First-principles data

Compound  Symmetry  Functional  Energy relative to the P6422 structure [meV/atom]
VSi2  Fddd  SevenNet-l3i5 (machine-learned potential)  -3.35